bismuthinite (bismuth sulfide), (100) slab by r2SCAN+rVV10 => surface energy 0.30 J/m2